* Fe3 W1 [Pm-3m]: OFR2 formation energy 0.11 eV/atom
* Cd1 Hg1 Se2 Te4 Zn4 [C2]: DFT-HSE06 formation energy -0.60 eV/atom